[r²SCAN on HSE06 geometries] wurtzite AlN [P63mc, hexagonal], substitutional Ge on the N site, charge +2, spin 3/2, about C3v symmetry, nucleus: Al with 4 N at 1.86 to 1.90 Å, 4.9 Å from the atom with the most spin, mean of 6 alike: e²qQ/h of ²⁷Al = -3.68 MHz, integrated spin magnetization in the atom's Voronoi volume = 0.007 electrons
[DD-PBE0 on HSE06 geometries] alpha-Al2O3, Al self-interstitial, charge 0, spin 1/2, about C3 symmetry, nucleus: Al with 3 O at 1.80 Å and 1 Al at 2.24 Å, part of the defect, 2.42 Å from the atom with the most spin (remark: the state is in doubt): e²qQ/h of ²⁷Al = -25.6 MHz, integrated spin magnetization in the atom's Voronoi volume = 0.308 electrons